C (space group Fd-3m), (110) surface, 20.1 Å film, hydrogen-capped by HSE06@PBE => EA 0.8 eV
Ga2SeS, sheet by DFT (PBEsol) (remark: doubtful) => EA 4.0 eV